DFT results

* Be3Cd3SeTe5 [P3m1], keeping the Be3Zn3SeTe5 lattice: HSEsol average electron effective mass 0.24 m_e
* CoAg3C6N6 [P-31m]: MS1 average electron effective mass 1.32 m_e
* LiSb3O4Br2 [Amm2]: DFT (PBEsol) average electron effective mass 0.55 m_e
* C3H6N8 [P-1], +2% isotropic strain within the (001) plane: HSE06+D3(BJ) (remark: doubtful) average electron effective mass 4.17 m_e
* AgAuGa2S4 [P222_1]: TASK average electron effective mass 0.19 m_e
* InAl5P2As4 [P3m1], under 1 GPa pressure: MS1 average electron effective mass 0.35 m_e
* 1T-HfS2 [P-3m1], +2% uniaxial strain along [0001]: vdW-DF-C09 average electron effective mass 0.51 m_e
* CdSiP2 [I-42d], -1.5% biaxial strain in the (001) plane: OFR2 average electron effective mass 0.34 m_e
* CdAl4P4S [R3m]: DFT (PBEsol) average electron effective mass 0.35 m_e
* C6H12O6Re2S2 [P-1], under 4 GPa pressure: DFT-LDA (remark: doubtful) average electron effective mass 1.99 m_e
* Sb4S3Se3, sheet, under an in-plane biaxial strain of +1%: r2SCAN meta-GGA average electron effective mass 0.22 m_e
* C8H14O4 [P1], biaxially strained by +1% in the (010) plane, cell otherwise fixed: r2SCAN+D3(BJ) (remark: doubtful) average electron effective mass 6.85 m_e
* TlInAl2Po4 [P4/mcc]: r2SCAN meta-GGA (remark: doubtful: the gap is so narrow that the bands may be inverted) average electron effective mass 0.32 m_e
* Bi2Se3 [P31c], +2% biaxial strain in the (10-10) plane, other dimensions held: r2SCAN meta-GGA average electron effective mass 0.28 m_e; vs experiment: unstrained Bi2Se3 (trigonal, R-3m): electron mass = 0.15 m_e (density-of-states)
* pyrochlore Lu2Pt2O7, -1.2% isotropic strain within the (111) plane: mBJ average electron effective mass 1.30 m_e
* TlHgNO3Cl2 [P6_3/mmc]: SG4 (remark: doubtful: it relaxed to a cell whose proportions differ from the given one's by over 8%) average electron effective mass 1.25 m_e
* Mg4ZnSeTe4 [Cm], +0.75% biaxial strain in the (001) plane: r2SCAN meta-GGA average electron effective mass 0.19 m_e
* skippenite (Bi2Se2Te) [R-3m], +3.6% [0001] uniaxial strain, lateral dimensions fixed: r2SCAN+D3(BJ) average electron effective mass 0.16 m_e
* NaAu3HfTe4 [P-43m], biaxially strained by +3.6% in the (001) plane, cell otherwise fixed: r2SCAN meta-GGA average electron effective mass 0.13 m_e
* CaB2Se4 [I4/m], keeping the CaB2S4 lattice: MS2 average electron effective mass 0.71 m_e
* C10H8Br2Cl2N2Pd [P-1]: sX-LDA (remark: doubtful) average electron effective mass 5.37 m_e
* Ag5S2Cl [C2/m]: mTASK average electron effective mass 0.32 m_e
* CuAg3Hg2Si2S8 [P1]: BEEF-vdW average electron effective mass 0.18 m_e
* NaSe [Cmce]: TASK average electron effective mass 0.71 m_e
* C6HI2N3O6 [C2]: r2SCAN+D3(BJ) (remark: doubtful) average electron effective mass 3.68 m_e
* Hf2Sn3S10 [P-3m1]: rev-vdW-DF2 average electron effective mass 0.50 m_e
* InAlSe2 [I-42d], under 2 GPa pressure: DFT (PBEsol) average electron effective mass 0.28 m_e
* Pb5Te2I6 [C2/m]: r2SCAN+rVV10 average electron effective mass 0.47 m_e
* Al2Te3 [Imm2]: WC (remark: doubtful) average electron effective mass 0.29 m_e
* C17H22B10 [P-1], under 6 GPa pressure: HSE06+D3(BJ) average electron effective mass 2.28 m_e
* KCO2H [Cmcm], -1% biaxial strain in the (100) plane: AM05 average electron effective mass 2.27 m_e
* orthorhombic Cu2ZnGeS4, under uniaxial strain of +0.8% in the [010] direction: DFT (PBEsol) average electron effective mass 0.13 m_e